Simulation summary

Within r2SCAN meta-GGA, Co at an interstitial site in tetragonal AlInP2 [P-4m2, No. 115] is found to have a Q_Bader(Co), q = +2 of 0.57 e, a Q_Bader(Co), q = +1 of 0.34 e, a Q_Bader(Co), q = 0 of -0.01 e and a Q_Bader(Co), q = -1 of -0.26 e.